Formula	Symmetry	Case	Functional	Remark	Result
tetragonal Pb₃Si₇	I4̄m2	constrained to the Sn₃Si₇ lattice	DFT (r2SCAN)	-	mean nearest-neighbor separation 2.456 Å; ⟨dNN⟩ (Pb site, 4-fold coordination) 2.786 Å
TaC	P-6m2	on the lattice of WC	DFT (PBEsol)	-	mean nearest-neighbor separation 2.193 Å; ⟨dNN⟩ (Ta site, 6-fold coordination) 2.193 Å
Hf4Sn2SiGeO16	P-4m2	-3% uniaxial strain along [100], other dimensions held	DFT (PBEsol)	doubtful: the cells may differ in a second way, such as a distortion that only some of them made, so their differences needn't come from the stated change	mean nearest-neighbor separation 1.845 Å; shortest Si–neighbor distance in the first coordination shell 1.613 Å; maximum first-shell bond length around silicon 1.660 Å
NiO	-	2D sheet, uniaxially strained in-plane by +2.4%, normal to a shortest lattice vector	DFT (PBEsol)	-	mean nearest-neighbor separation 1.866 Å; thickness d from the bottommost to the topmost atom 0.031 Å; shortest O–neighbor distance in the first coordination shell 1.866 Å; maximum first-shell bond length around oxygen 1.932 Å; transverse in-plane strain ε_trans -1.069 %